First-principles data

Task: estimate the DFT (PBE) result for tetragonal NiCo7Fe8 in P4/mmm ((001) in-plane biaxial strain of -0.5%).
Answer: lattice constant a 2.833 Å, lattice constant c 22.88 Å, density 8.301 g/cm³, mean distance to the nearest neighbour 2.459 Å, shortest distance from Co to its first shell of neighbours 2.449 Å and longest distance from Co to its first shell of neighbours 2.463 Å

Task: estimate the DFT (PBEsol) result for rhombohedral GaInCd3O6 in R3m (pressurized to 10 GPa).
Answer: lattice constant a 3.382 Å, lattice constant c 44.40 Å, density 6.999 g/cm³, mean distance to the nearest neighbour 2.090 Å and mean distance from the Ga site to its 6 nearest neighbours 2.123 Å